Calculations on RbKFeCl4 (space group P2_1) with r2SCAN+U+rVV10 yield a hull distance of 35 meV/atom and a density ρ of 2.59 g/cm³.